With r²SCAN+rVV10, we obtain for the reaction O-H* + GaMe3 → O-GaMe2* + CH4 (first ligand exchange) on hydroxylated bixbyite In₂O₃(111), OH_br density = 3.4 nm⁻² (br = bridging) (1.78 nm² surface cell) a zero-point vibrational energy (ZPVE) correction to the barrier height, measured from the adsorbed state of -0.12 eV, a difference in zero-point energy between the transition state and the separated reactants of -0.11 eV, a ΔZPE_ads before reaction of 0.01 eV and a zero-point energy correction to the reaction energy from the separated reactants to the separated products of -0.04 eV.
Calculations on the reaction O-Zr(NEtMe)3* + O3 → O-Zr(NEtMe)2(NMeCHMe-OOOH)* (oxidant's insertion; following O-H* + Zr(NEtMe)4 → O-Zr(NEtMe)3* + HNEtMe; the grafted Zr is bonded to one O and one OH of the surface) on α-cristobalite SiO₂(101) terminated by 4.9 non-geminal single silanol groups per nm² (1.63 nm² surface cell) with r²SCAN+rVV10 (remark: an electron probably moves on adsorption; its electronic state is in doubt; the surface has already gained unpaired spins) yield a zero-point vibrational energy (ZPVE) correction to the barrier height, measured from the adsorbed state of -0.13 eV and a ΔZPE_ads before reaction of 0.06 eV.
Calculations on the reaction SiH3(NiPr2) → SiH3* + NiPr2* (dissociative adsorption) on bare Ta(110) (1.23 nm² cell) with r²SCAN+rVV10 yield a zero-point vibrational energy (ZPVE) correction to the barrier height, measured from the adsorbed state of -0.05 eV, a difference in zero-point energy between the transition state and the separated reactants of -0.11 eV and a ΔZPE_ads before reaction of -0.06 eV.
Calculations on the reaction H2 → H* + H* (dissociative adsorption) on bare wurtzite ZnO(10-10) (1.34 nm² supercell) with r²SCAN+rVV10 yield a ΔZPE (adsorbed reactants → transition state) of -0.01 eV, a zero-point vibrational energy (ZPVE) correction to the transition state energy with respect to the isolated reactants of 0.09 eV and a ZPE correction to E_ads (before reaction) of 0.10 eV.